We ran B3LYP-D4/C-PCM with 12 explicit outer waters on aqueous-phase [Sb(H2SiO4)(OH)2(H2O)]− (seesaw, singlet, ligand bound by 1 O, protonated at O ×2; ligand, in any protonation state: silicate) and found that its mean coordination bond length ⟨Sb–O_lig⟩ is 1.999 angstrom, its mean Sb–O(hydroxo) distance is 2.026 angstrom, its average Sb–OH₂ bond length is 2.883 angstrom, its H-bond count with outer waters (solute as donor) is 5 and its number of hydrogen bonds accepted from outer-sphere water molecules is 6.